First-principles data

| crystal | case | method | remark | stable charge across the gap of amorphous InGa3Zn2O8 [e] |
|---|---|---|---|---|
| Si replacing Al near the interface of an amorphous Al2O3 layer on amorphous InGa3Zn2O8 | within a-Al2O3, 1.9 Å beyond interface 2, first shell of 4 O | TASK | one site in one model; shallow levels aren't counted | 1 |